| Compound | Space group | System | Functional | Remark | Formation energy [eV] |
|---|---|---|---|---|---|
| HfAg3 | P4/nmm | neutral H interstitial, 32-atom cell, Hf-rich | SG4 | doubtful: it includes the strain energy of another functional's geometry | -0.47 |
| ordered Sn0.125Ge0.875Te | Pm | neutral Te-on-Ge antisite (Te_Ge) (site 1 of 5), relative to the pure elements, supercell of 32 atoms | PBEsol | doubtful | 0.51 |